Simulation summary

MACE-MPA-0 (machine-learned potential) gives Ba4Co [Pm-3m, cubic] a bulk modulus of 14 GPa. r²SCAN predicts that Ag2MgY [P4/mmm, tetragonal] has a bulk modulus of 67 GPa. PBEsol predicts that V2Mn3CoGe2 [R3m] has a bulk modulus of 253 GPa. MACE-MPA-0 (machine-learned potential) gives RbNa2Bi [Cmcm] a bulk modulus of 9 GPa.